PBEsol predicts that Ti2CrN3 (I4/mmm, No. 139) (under biaxial strain of -1.5% in the (001) plane) has a net moment of 0.31 μB per atom. HSE06 gives C9Fe3O9Te2 (P-1) (at 1.5 GPa) a calculated band gap of 2.52 eV. AM05 predicts that La4InSbSe2 (P2/m, No. 10) has a density of states within about 0.2 eV of the Fermi level of 0.514 states/eV per atom. r²SCAN gives Ca2Ni6SnC (R-3m, No. 166) a lattice constant a of 5.345 Å, a lattice constant c of 18.19 Å, a density of 6.232 g/cm³, a mean distance to the nearest neighbour of 2.147 Å, a shortest distance from C to its first shell of neighbours of 1.883 Å and a longest distance from C to its first shell of neighbours of 1.883 Å.